Computed values

zincblende GeSi (space group #216), Ge-site P paired with a Si monovacancy, alloy with ordered site occupancy, spin-only moment 2 μ_B at charge state -1, 1 μ_B at charge state -2 / DFT (r2SCAN) (remark: the spin is unsure; such energies were too low in their lab check) / vertical optical transition energy for electron ionization at q = -2: 0.24 eV / vertical emission energy for radiative capture of a hole by the defect in charge state -2: 0.53 eV / vertical optical ionization energy, hole to the valence band, initial charge state -1: 0.75 eV
amorphous Ga-Zn-O with Ga:Zn = 1:2, Zn atom (bonded to 5 O; 3.12 Å from the defect) at interstitial H (charge -1; as a hydroxyl; nearest metals Zn at 2.4 Å, Zn at 2.4 Å, Ga at 2.5 Å, Zn at 2.9 Å and Zn at 3.1 Å) / HSE06 on r2SCAN geometries (remark: such values missed their lab check; a learned potential made the glass; metals trap two of the electrons, and in HSE06 such forms are almost never as stable as charge +1; includes a lasting rearrangement of the glass) / electric quadrupole interaction constant C_Q(⁶⁷Zn): 15.6 MHz